r²SCAN with HSE06's shift run on amorphous Si₀.₆₄Al₀.₂₆B₀.₁O₁.₀₁N₀.₅₄ (remark: a learned potential made the glass) finished: computed Tauc gap = 5.46 eV, index of refraction at 633 nm = 1.711
r²SCAN with HSE06's shift run on amorphous Al₀.₆₃La₀.₃₇O₀.₉₃N₀.₃₈ (remark: a learned potential made the glass) finished: computed Tauc gap = 4.15 eV, index of refraction at 633 nm = 2.002